{"compound": "Li2SnBr6", "space_group": "P-31m", "method": "vdW-DF", "remark": "doubtful", "directionally averaged hole effective mass (harmonic mean) [m_0]": 1.226}
{"compound": "hawleyite (cadmium monosulfide)", "system": "[110] axis strained uniaxially by +1%", "measured": "unstrained CdS (P63mc): hole mass = 0.8 m_e (300 K)", "method": "r2SCAN meta-GGA", "directionally averaged hole effective mass (harmonic mean) [m_0]": 0.366, "strain energy [meV atom⁻¹]": 0.378, "σ_uniaxial (tensile > 0) [GPa]": 0.479}
{"compound": "bromellite (beryllium monoxide)", "system": "[1-100] axis strained uniaxially by -3.6%", "method": "DFT (PBEsol)", "directionally averaged hole effective mass (harmonic mean) [m_0]": 1.065, "strain energy [meV atom⁻¹]": 11.45, "σ_uniaxial (tensile > 0) [GPa]": -14.46}
{"compound": "BaIn2O4", "space_group": "R-3m", "system": "fixed BaBi2O4 cell", "method": "r2SCAN+D3(BJ)", "remark": "doubtful", "directionally averaged hole effective mass (harmonic mean) [m_0]": 2.983}
{"compound": "Sr4Al6O12Te sodalite", "method": "mBJ", "remark": "doubtful", "directionally averaged hole effective mass (harmonic mean) [m_0]": 7.180}
{"compound": "nitrogen(IV) oxide", "space_group": "P-1", "system": "at 1.5 GPa", "method": "rVV10", "remark": "doubtful", "directionally averaged hole effective mass (harmonic mean) [m_0]": 1.040}
{"compound": "Sr2AsF", "space_group": "R-3m", "method": "DFT-LDA", "remark": "doubtful", "directionally averaged hole effective mass (harmonic mean) [m_0]": 0.482}
{"compound": "Cs3TaS4", "space_group": "I-42m", "method": "r2SCAN meta-GGA", "directionally averaged hole effective mass (harmonic mean) [m_0]": 2.449}